[DFT-HSE06] NbAu4 [I4/m], (110) face, 9.0 Å thick: WF = 5.1 eV
[DFT-r2SCAN] Ta2Ru3 [I4/mmm], (110) face, 6.7 Å thick: WF = 4.7 eV
[r²SCAN+rVV10] Mo4Cr [I4/m], (110) face, 4.9 Å thick: WF = 4.3 eV
[SG4] Ca2RuZn6 [P-3m1], (0001) face, 11.6 Å thick: WF = 3.7 eV
[DFT-HSE06] Ti2Ga5 [P4/mbm], (100) face, 13.6 Å thick: WF = 3.9 eV
[AM05] TaRuRhGa [I-4m2], (100) surface, 4.1 Å film: WF = 4.3 eV
[DFT-r2SCAN] YCuBC [P4/nmm], (100) surface, 8.9 Å film: WF = 3.7 eV
[DFT-PBEsol] AlB2-type TaB2, (11-20) face, 7.7 Å thick: WF = 4.8 eV; vs measured: TaB2 (P6/mmm): work function = 4.06 eV (extrapolated to 0 K from linear high-temperature dependence)
[HISS] Pd8Te [I4/mmm], (100) surface, 8.3 Å film: WF = 5.0 eV
[DFT-r2SCAN] LaPd4In2, (101)-oriented film, roughly 9 angstroms thick, using the ordered phase's crystallographic axes, outermost indium atoms replaced by gallium: WF = 4.3 eV
[DFT-PBEsol] Au2Al [Fm-3m], (110) face, 12.7 Å thick: WF = 4.8 eV
[r²SCAN+rVV10] Ru2Ir3Co2 [C2/m], (100) face, 8.7 Å thick: WF = 4.9 eV
[DFT-HSE06] MnFe7 [Cmmm], (100) surface, 4.2 Å film: WF = 3.5 eV
[DFT (LDA)] NpAsTe [P4/nmm], (100) surface, 10.1 Å film: WF = 4.2 eV
[HSE12s] NiCuAl [Cmcm], (001) surface, 5.7 Å film: WF = 4.6 eV
[DFT-PBEsol] TiMo6 [Fmmm], (100) face, 7.8 Å thick: WF = 4.0 eV
[DFT-PBEsol] PdAgF4, (100)-oriented film, thickness ≈ 11 Å, indexed as {110} in the underlying tetragonal cell: WF = 6.4 eV
[DFT-PBEsol] CoPdAu2Sn4 [C2/m], (010) face, 8.3 Å thick: WF = 4.6 eV
[HISS] Ba4AgGe [C2/c], (001) face, 12.3 Å thick: WF = 2.3 eV
[HISS] Pd3NiCu2 [P4/mmm], (110) face, 4.1 Å thick (remark: doubtful): WF = 4.8 eV
[DFT-r2SCAN] Nb2WCrC2 [P4mm], (110) face, 4.4 Å thick: WF = 4.3 eV
[DFT-r2SCAN] Pt4Au5 [I4/mmm], (110) face, 12.1 Å thick: WF = 5.6 eV
[DFT (LDA)] UBi2 [P4/nmm], (100) face, 4.4 Å thick (remark: not the ground state): WF = 4.7 eV
[DFT-PBEsol] LuCu2Si2 [I4/mmm], (100) face, 7.7 Å thick: WF = 4.4 eV